Computed values

compound & space group & case & method & remark & result \\
\hline
tetragonal SnCuZr2 & #123 & using the Ti2CuSn cell parameters & optPBE-vdW & - & mean density of states in a window of roughly ±0.2 eV centred on E_F 0.847 states/eV per atom \\
tetragonal Ga4Ti2Lu & #139 & under uniaxial strain of +3.6% in the [001] direction, other dimensions fixed & DFT-LDA & - & mean density of states in a window of roughly ±0.2 eV centred on E_F 0.884 states/eV per atom \\
cubic PtCo3N & #221 & ε_biax = +2% in the (001) plane & r2SCAN meta-GGA & - & mean density of states in a window of roughly ±0.2 eV centred on E_F 0.748 states/eV per atom; spin polarization near the Fermi level -78.55 %; highest spin magnetic moment among all atomic sites 1.810 μ_B; E_strained − E_unstrained 10.59 meV per atom; mean in-plane normal stress in the tension-positive convention 7.447 GPa \\
hexagonal Ru3Ti & #194 & using the MoRu3 cell parameters & DFT-LDA & doubtful & mean density of states in a window of roughly ±0.2 eV centred on E_F 1.202 states/eV per atom \\
ReSeTe & P3m1 & on the lattice of CrSeTe & rVV10 & - & mean density of states in a window of roughly ±0.2 eV centred on E_F 0.838 states/eV per atom; Fermi velocity averaged over the Fermi surface 2.453 10⁵ m/s; spin polarization near the Fermi level 71.21 %; highest spin magnetic moment among all atomic sites 0.869 μ_B \\
VTaGe4 & C2/m & at 5 GPa & DFT-LDA & - & mean density of states in a window of roughly ±0.2 eV centred on E_F 0.336 states/eV per atom \\
tetragonal AlMgBa & #139 & - & vdW-DF3-opt2 & - & mean density of states in a window of roughly ±0.2 eV centred on E_F 0.715 states/eV per atom \\
monoclinic SnHfSe2Te2 & #12 & ε_biax = +1% in the (100) plane & mBEEF & - & mean density of states in a window of roughly ±0.2 eV centred on E_F 0.407 states/eV per atom \\
cubic Sc6Y2O & #225 & - & r2SCAN meta-GGA & - & mean density of states in a window of roughly ±0.2 eV centred on E_F 1.601 states/eV per atom \\
tetragonal Au4AgBa2As3 & #115 & using the Ba2AgAu4Sb3 cell parameters & GGA-PBEsol & - & mean density of states in a window of roughly ±0.2 eV centred on E_F 0.350 states/eV per atom \\
hexagonal PdSrP & #194 & - & r2SCAN meta-GGA & - & mean density of states in a window of roughly ±0.2 eV centred on E_F 0.527 states/eV per atom \\
VPt & P4/mmm & - & HSE12s & - & mean density of states in a window of roughly ±0.2 eV centred on E_F 0.454 states/eV per atom; Fermi velocity averaged over the Fermi surface 6.639 10⁵ m/s \\
ScAlGe & P-62m & - & OFR2 & - & mean density of states in a window of roughly ±0.2 eV centred on E_F 0.416 states/eV per atom \\
tetragonal ZnRh2Nb & #123 & using the MoRh2Zn cell parameters & vdW-DF2 & - & mean density of states in a window of roughly ±0.2 eV centred on E_F 0.793 states/eV per atom; Fermi velocity averaged over the Fermi surface 5.085 10⁵ m/s \\
orthorhombic SnZn2Hf2 & #65 & - & DFT-LDA & - & mean density of states in a window of roughly ±0.2 eV centred on E_F 0.453 states/eV per atom \\
CaRh2Ge2 & I4/mmm & - & DFT-LDA & - & mean density of states in a window of roughly ±0.2 eV centred on E_F 0.314 states/eV per atom \\
CuAgSn & P4/nmm & - & WC & - & mean density of states in a window of roughly ±0.2 eV centred on E_F 0.395 states/eV per atom \\
tetragonal Mg3Ni2Rh & #123 & - & GGA-PBEsol & - & mean density of states in a window of roughly ±0.2 eV centred on E_F 0.387 states/eV per atom; isotropic shear modulus μ (Hill approximation) 49.65 GPa; aggregate Young's modulus Y (VRH) 129.0 GPa; elastic modulus C11 136.7 GPa; elastic modulus C12 101.1 GPa; elastic modulus C13 81.09 GPa \\
AuF2 & Cmce & +2% uniaxial strain along [001] & rVV10 & - & mean density of states in a window of roughly ±0.2 eV centred on E_F 0.528 states/eV per atom; E_strained − E_unstrained 0.393 meV per atom; uniaxial stress (+ tensile, − compressive) 0.425 GPa \\
W4AlGe & I422 & - & r2SCAN+SOC & - & mean density of states in a window of roughly ±0.2 eV centred on E_F 0.602 states/eV per atom \\
Zn2Si & Fm-3m & -1% biaxial strain in the (001) plane & HSE12s & - & mean density of states in a window of roughly ±0.2 eV centred on E_F 0.166 states/eV per atom; Fermi velocity averaged over the Fermi surface 10.09 10⁵ m/s; E_strained − E_unstrained 1.364 meV per atom; mean in-plane normal stress in the tension-positive convention -1.257 GPa \\
MgCdPt2In2 & P-4m2 & +1% biaxial strain in the (001) plane & GGA-PBEsol & - & mean density of states in a window of roughly ±0.2 eV centred on E_F 0.415 states/eV per atom; mean in-plane normal stress in the tension-positive convention 1.176 GPa \\
tetragonal Ag2ScSr & #123 & - & HSEsol & doubtful: the average over energy may be far from the value at the Fermi level itself, and can even change the other way & mean density of states in a window of roughly ±0.2 eV centred on E_F 0.712 states/eV per atom \\
tetragonal RhMoZrHf & #99 & - & r2SCAN+SOC & - & mean density of states in a window of roughly ±0.2 eV centred on E_F 0.771 states/eV per atom; Fermi velocity averaged over the Fermi surface 3.443 10⁵ m/s \\